First-principles data

We ran DFT-PBEsol on AlAs₃Ga₃N (Pmm2) (remark: without LO-TO splitting) and found that its highest zone-center phonon is 434 cm-1.